Simulation summary

low-density amorphous InGaZnO4 (5.24 g/cm³), O atom (bonded to 1 Ga and 3 Zn; 2.94 Å from the defect) at an O vacancy holding one H (charge +1; as H on metal; the missing O was bonded to 1 In, 1 Ga and 1 Zn; nearest metals Zn at 1.8 Å, In at 2.0 Å, Ga at 2.8 Å, Zn at 3.0 Å and Zn at 3.3 Å); r2SCAN meta-GGA (remark: not checked against measurements; a learned potential made the glass; the structure isn't a minimum in HSE06; without the cell's charged background, about 0.2 eV higher per unit of positive charge; with the core hole its sign may differ); initial-state O 1s binding-energy shift (relative to its element's mean in the defect-free film): 0.47 eV; initial-state O 1s binding-energy shift (relative to the same atom without the defect): 0.07 eV
amorphous phase of In-Ga-Zn-O with 1:2:1 cation stoichiometry, O atom (bonded to 2 In and 2 Ga; 2.73 Å from the defect) at an O vacancy holding two H (charge +2; as one H on metal and a hydroxyl; the missing O was bonded to 2 In, 1 Ga and 1 Zn; nearest metals Zn at 2.0 Å, Ga at 2.1 Å, In at 2.5 Å, In at 2.9 Å and Ga at 3.2 Å); r2SCAN meta-GGA (remark: not checked against measurements; a learned potential made the glass; without the cell's charged background, about 0.2 eV higher per unit of positive charge; with the core hole its sign may differ); initial-state O 1s binding-energy shift (relative to its element's mean in the defect-free film): -0.03 eV; initial-state O 1s binding-energy shift (relative to the same atom without the defect): 0.06 eV
amorphous Ga-Zn-O with Ga:Zn = 2:1, O atom (bonded to 3 Ga; 3.07 Å from the defect) at an O vacancy (charge 0; the missing O was bonded to 3 Ga; nearest metals Ga at 1.4 Å, Ga at 1.6 Å, Ga at 2.3 Å, Zn at 3.2 Å and Ga at 3.3 Å); r2SCAN meta-GGA (remark: not checked against measurements; a learned potential made the glass; with the core hole its sign may differ); initial-state O 1s binding-energy shift (relative to its element's mean in the defect-free film): 0.24 eV; initial-state O 1s binding-energy shift (relative to the same atom without the defect): -0.03 eV
amorphous phase of In-Ga-Zn-O with 5:1:3 cation stoichiometry, O atom (bonded to 3 In; 3.19 Å from the defect) at interstitial H (charge +1; as a hydroxyl; nearest metals Zn at 2.4 Å, In at 2.6 Å, Ga at 2.6 Å, In at 2.8 Å and In at 3.1 Å); r2SCAN meta-GGA (remark: not checked against measurements; a learned potential made the glass; without the cell's charged background, about 0.2 eV higher per unit of positive charge; with the core hole its sign may differ); initial-state O 1s binding-energy shift (relative to its element's mean in the defect-free film): -0.42 eV; initial-state O 1s binding-energy shift (relative to the same atom without the defect): 0.10 eV